NaLuPo<sub>2</sub> in R-3m, +1.6% strain applied along the [11-20] axis
functional: DFT (PBEsol)
remark: doubtful
relative permittivity ε<sub>r</sub> (electronic contribution, averaged over directions): 9.463
orientationally averaged refractive index in the long-wavelength limit: 3.076

RbKBaSrI<sub>6</sub> in R3
functional: DFT (r2SCAN)
relative permittivity ε<sub>r</sub> (electronic contribution, averaged over directions): 2.885
orientationally averaged refractive index in the long-wavelength limit: 1.698
n<sub>e</sub> − n<sub>o</sub>: -0.004

dipotassium diselenide in P6<sub>3</sub>/mmc
functional: DFT (PBEsol)
remark: doubtful
relative permittivity ε<sub>r</sub> (electronic contribution, averaged over directions): 4.401
orientationally averaged refractive index in the long-wavelength limit: 2.098

magnesium selenate in I-4, (001) biaxial strain, ε = -0.75%
functional: r2SCAN+D4
relative permittivity ε<sub>r</sub> (electronic contribution, averaged over directions): 2.117
orientationally averaged refractive index in the long-wavelength limit: 1.455
n<sub>e</sub> − n<sub>o</sub>: 0.006

BaSrZr<sub>2</sub>O<sub>6</sub> in I-42m
functional: DFT (PBEsol)
relative permittivity ε<sub>r</sub> (electronic contribution, averaged over directions): 4.817
orientationally averaged refractive index in the long-wavelength limit: 2.195
n<sub>e</sub> − n<sub>o</sub>: 0.028

Sr<sub>2</sub>TaNbF<sub>14</sub> in Pm
functional: r2SCAN+D3(BJ)-ATM
relative permittivity ε<sub>r</sub> (electronic contribution, averaged over directions): 2.446
orientationally averaged refractive index in the long-wavelength limit: 1.564

SrZn<sub>2</sub>F<sub>6</sub> in P-31m
functional: r2SCAN+D3(BJ)-ATM
relative permittivity ε<sub>r</sub> (electronic contribution, averaged over directions): 2.183
orientationally averaged refractive index in the long-wavelength limit: 1.477
n<sub>e</sub> − n<sub>o</sub>: -0.023

Ti<sub>2</sub>Pt<sub>2</sub>GePb in R3m
functional: EV93
remark: doubtful
relative permittivity ε<sub>r</sub> (electronic contribution, averaged over directions): 21.57
orientationally averaged refractive index in the long-wavelength limit: 4.644

LuVO4 in Cmcm
functional: GAM
relative permittivity ε<sub>r</sub> (electronic contribution, averaged over directions): 3.835
orientationally averaged refractive index in the long-wavelength limit: 1.958

GaAlB<sub>2</sub>As<sub>4</sub> in Amm2
functional: DFT (PBEsol)
remark: doubtful
relative permittivity ε<sub>r</sub> (electronic contribution, averaged over directions): 12.28
orientationally averaged refractive index in the long-wavelength limit: 3.504

Mg<sub>2</sub>CdZnSe<sub>2</sub>S<sub>2</sub> in Cm
functional: r2SCAN+D3(BJ)-ATM
relative permittivity ε<sub>r</sub> (electronic contribution, averaged over directions): 4.882
orientationally averaged refractive index in the long-wavelength limit: 2.209

AgGeNS in C2/c
functional: DFT (PBEsol)
remark: doubtful
relative permittivity ε<sub>r</sub> (electronic contribution, averaged over directions): 7.183
orientationally averaged refractive index in the long-wavelength limit: 2.680

Cs<sub>3</sub>TlF<sub>4</sub> in R3m
functional: r2SCAN+D3(BJ)-ATM
relative permittivity ε<sub>r</sub> (electronic contribution, averaged over directions): 2.568
orientationally averaged refractive index in the long-wavelength limit: 1.602
n<sub>e</sub> − n<sub>o</sub>: 0.009

FrInO<sub>2</sub> in I-42d, -1% strain applied along the [100] axis
functional: r2SCAN+D3(BJ)-ATM
relative permittivity ε<sub>r</sub> (electronic contribution, averaged over directions): 3.717
orientationally averaged refractive index in the long-wavelength limit: 1.928

RbKAuAs in P2<sub>1</sub>/m
functional: DFT (PBEsol)
remark: doubtful
relative permittivity ε<sub>r</sub> (electronic contribution, averaged over directions): 7.306
orientationally averaged refractive index in the long-wavelength limit: 2.703

CdAu<sub>2</sub>GeS<sub>2</sub>Se<sub>2</sub> in C2
functional: DFT (PBEsol)
remark: doubtful
relative permittivity ε<sub>r</sub> (electronic contribution, averaged over directions): 8.118
orientationally averaged refractive index in the long-wavelength limit: 2.849

Cd<sub>4</sub>ZnS<sub>4</sub>Se in R3m
functional: DFT (PBEsol)
remark: doubtful
relative permittivity ε<sub>r</sub> (electronic contribution, averaged over directions): 6.657
lattice thermal conductivity at 300 K, averaged over x, y and z: 9.949 W/(m K)
κ<sub>lat</sub> ⊥ c at 300 K: 10.60 W/(m K)
phonon thermal conductivity along the c-axis at 300 K: 8.649 W/(m K)
κ<sub>l</sub>,avg (300 K, no isotope scattering): 10.32 W/(m K)
orientationally averaged refractive index in the long-wavelength limit: 2.580

Cs4HFBr2 in P2/m
functional: DFT (PBEsol)
relative permittivity ε<sub>r</sub> (electronic contribution, averaged over directions): 2.803
orientationally averaged refractive index in the long-wavelength limit: 1.674

Ba<sub>4</sub>SSe<sub>3</sub> in Pmmm
functional: DFT (PBEsol)
relative permittivity ε<sub>r</sub> (electronic contribution, averaged over directions): 5.373
orientationally averaged refractive index in the long-wavelength limit: 2.318

BeZn<sub>3</sub>SeTe<sub>3</sub> in Pmm2
functional: DFT (PBEsol)
relative permittivity ε<sub>r</sub> (electronic contribution, averaged over directions): 8.363
orientationally averaged refractive index in the long-wavelength limit: 2.892

CsRbLi2I4 in Imm2, +2% biaxial strain in the (100) plane, other dimensions held
functional: DFT (r2SCAN)
relative permittivity ε<sub>r</sub> (electronic contribution, averaged over directions): 2.849
orientationally averaged refractive index in the long-wavelength limit: 1.688

Ba<sub>2</sub>La<sub>2</sub>Cu<sub>2</sub>S<sub>4</sub>TeSe in Amm2
functional: DFT (PBEsol)
remark: doubtful
relative permittivity ε<sub>r</sub> (electronic contribution, averaged over directions): 6.892
orientationally averaged refractive index in the long-wavelength limit: 2.625

NiHgF<sub>6</sub> in R-3
functional: DFT (PBEsol)
remark: doubtful
relative permittivity ε<sub>r</sub> (electronic contribution, averaged over directions): 5.457
orientationally averaged refractive index in the long-wavelength limit: 2.336

LiAlPb<sub>2</sub>O<sub>6</sub> in R3
functional: DFT (r2SCAN)
relative permittivity ε<sub>r</sub> (electronic contribution, averaged over directions): 5.340
orientationally averaged refractive index in the long-wavelength limit: 2.311